Formula  Symmetry  Functional  me* [m_e]
Na2CeVO4  No. 10  r2SCAN+U  20.00